Within DFT-r2SCAN, interstitial potassium in GaP is found to have a distance from the K atom to its nearest neighbour, Ga (charge +1) of 2.60 Å.